Calculated properties

TiRh2Al (#139), neutral Rh monovacancy (VRh), pure-element reservoirs, 32-atom supercell by r²SCAN+SOC (remark: doubtful: it includes the strain energy of another functional's geometry) => defect formation energy 2.47 eV